## Sb in Pm-3m
AM05 results
Fermi velocity averaged over the Fermi surface: 16.21 10⁵ m/s

## intermetallic FePdNi<sub>2</sub> in P4/mmm
revTPSS results
remark: doubtful
Fermi velocity averaged over the Fermi surface: 3.136 10⁵ m/s

## Ta2SiGe in Pmmm
vdW-DF-cx results
remark: doubtful
Fermi velocity averaged over the Fermi surface: 7.200 10⁵ m/s

## PtCu3 in Pm-3m, on the lattice of PtNi3
DFT-r2SCAN results
remark: doubtful
Fermi velocity averaged over the Fermi surface: 6.558 10⁵ m/s

## elemental selenium in Pbam
WC results
remark: doubtful
Fermi velocity averaged over the Fermi surface: 11.63 10⁵ m/s

## In<sub>2</sub>NSb in R3m
DFT-PBE results
remark: doubtful
Fermi velocity averaged over the Fermi surface: 5.011 10⁵ m/s

## titanium tungsten nitride TiWN<sub>2</sub> in P-6m2, +2% (0001) biaxial strain
rev-vdW-DF2 results
Fermi velocity averaged over the Fermi surface: 2.780 10⁵ m/s

## SiGa in Pm-3m
LDA+SOC results
Fermi velocity averaged over the Fermi surface: 14.56 10⁵ m/s

## simple cubic elemental tin
PW91 results
Fermi velocity averaged over the Fermi surface: 13.07 10⁵ m/s

## zirconium(III) nitride in P6<sub>3</sub>/mmc
DFT-PBEsol results
remark: doubtful
Fermi velocity averaged over the Fermi surface: 4.612 10⁵ m/s

## rocksalt argentous fluoride in Fm-3m
PBE+SOC results
Fermi velocity averaged over the Fermi surface: 2.081 10⁵ m/s

## molybdenum diarsenide in I4/mmm
PBE+D3(BJ) results
remark: doubtful
Fermi velocity averaged over the Fermi surface: 5.558 10⁵ m/s

## CdSnSSe in Pmm2
DFT-PBE results
remark: doubtful
Fermi velocity averaged over the Fermi surface: 6.237 10⁵ m/s

## hcp Ir in P63/mmc, -3% biaxial strain in the (11-20) plane
DFT-PBE results
remark: doubtful
Fermi velocity averaged over the Fermi surface: 4.960 10⁵ m/s

## HfMoN2 in P-3m1
DFT-PBE results
Fermi velocity averaged over the Fermi surface: 3.768 10⁵ m/s

## intermetallic SnBi in Pm-3m
DFT-PBEsol results
Fermi velocity averaged over the Fermi surface: 12.62 10⁵ m/s